Simulation summary

HSEsol predicts that RbLiMg7Te6Se2 (P3m1, no. 156) has a magnetization M of 0.00 Bohr magnetons per atom.